Simulation summary

At the GGA-PBEsol level, tetragonal TiRh (uniaxial ε_[001] = +3%, ε_⊥ = 0) shows a Fermi velocity averaged over the Fermi surface of 3.504 10⁵ m/s, a total energy per atom referenced to zero strain of 10.40 meV per atom and a tension-positive uniaxial stress of 8.180 GPa.

According to rVV10+U, Y2ZnSi [P4/mmm] has a Fermi velocity averaged over the Fermi surface of 3.767 10⁵ m/s.

At the vdW-DF-C09 level, SrTaO2 [C2/m] (in the CaTaO2 lattice) (remark: doubtful) shows a Fermi velocity averaged over the Fermi surface of 6.585 10⁵ m/s.

At the optB88-vdW level, PbSiC2 [Pmm2] (in the SnSiC2 lattice) (remark: doubtful) shows a Fermi velocity averaged over the Fermi surface of 7.162 10⁵ m/s.